{"formula": "amorphous In-Ga-Zn oxide (In:Ga:Zn = 4:1:1)", "case": "In atom (bonded to 5 O at 2.08 to 2.17 Å), defect-free, quenched sample 5", "xc": "LAK on r2SCAN geometries", "remark": "such values missed their lab check, which had only other elements; a learned potential made the glass", "¹¹⁵In nuclear quadrupole coupling constant (C_Q) [MHz]": 364}
{"formula": "SiH3N(CH3)2(ads) → SiH2N(CH3)2(ads) + H(ads) on MoSi2(112) (tetragonal, Si termination, F precoverage 14.5 nm⁻²)", "case": "1.24 nm² of surface per periodic cell", "xc": "r2SCAN+rVV10//rev-vdW-DF2", "remark": "the same calculation in rev-vdW-DF2 missed its lab check on clean surfaces' barriers; the surface itself rearranges; the layer has a lower arrangement that the search missed; the barrier may be too high, as the path starts above the reactants' lowest state; the layer rearranges into a higher form than its reference, and a lower one may exist; may include a further rebuilding of the surface", "Ea from the adsorbed reactant [eV]": 1.17}
{"formula": "a-InGaZnO4 surface at a coverage of 6.9 OH/nm²", "case": "band of the bend of OH bonded to Ga (the higher in wavenumber of 2 such; one mode per cell) at the reacting site before the step O-H* + HfCl4 → O-HfCl3* + HCl, cell covering 1.2 square nanometres", "xc": "GGA-PBEsol", "remark": "not checked against measurements; one small patch, and a learned potential made the glass; rough, from few k-points", "total in-plane IR intensity per cell (both components added) [km/mol]": 94}
{"formula": "monoclinic HfO2", "sg": "P21/c", "case": "Au on Hf's site, charge -3, Au relaxed off the site, like an interstitial beside a vacancy, no free-carrier scattering, 1e20 defects/cm³, 300 K, relaxation-time approximation", "xc": "PBEsol (partly with r2SCAN force constants) + T-matrix and Boltzmann transport", "remark": "the same calculation in r2SCAN missed its lab check on dopants that give free carriers; the defect's scattering is probably a little low; the host's anharmonic force constants fit less well than usual", "vibrational frequency below which modes carry 50% of the phonon heat flux [THz]": 2.3, "mean free path below which phonons carry 50% of the heat [nm]": 16}
{"formula": "diantimony tritelluride (Sb2Te3)", "sg": "R-3m", "case": "tetradymite structure, shear strain on (0001) toward [2-1-10] with the other five stress components relaxed", "xc": "r2SCAN+rVV10", "strain energy at 5.7% shear strain [meV per atom]": 4.4, "strain energy at 6.1% shear strain [meV per atom]": 4.9, "strain energy at 7% shear strain [meV per atom]": 5.9}
{"formula": "Me-amd adsorbed on Al/Cu-terminated θ-CuAl2(101)", "case": "Me-amd: N,N'-dimethylacetamidinate", "xc": "rev-vdW-DF2", "d(N_ads–Al_surf), shortest [Å]": 1.92, "largest C-N bond length inside the adsorbate [Å]": 1.47, "intramolecular C–C bond length of the adsorbed species [Å]": 1.51}
{"formula": "gallium mononitride (GaN)", "case": "F_{N}–In_{Ga} center, charge +2, atom: F with 3 Ga at 2.17 to 2.26 Å and 1 In at 2.27 Å, part of the defect", "xc": "HSE06 ΔSCF on r2SCAN geometries", "remark": "such values missed their lab check, which had only other elements", "F 1s core-level shift with respect to F_N in the +2 charge state [eV]": 0.15}
{"formula": "InF3(01-12)", "case": "ligand transfer F* + SiCl4 → Cl* + SiFCl3, which hands Cl to a top In atom (originally bonded to 6 F; already with 2 Cl in place of as many F), simulation cell with a 1.17 nm² cross-section parallel to the surface", "xc": "r2SCAN+rVV10", "remark": "other bonds change too", "ZPE correction to the reaction energy (separated reactants → separated products) [eV]": 0.00}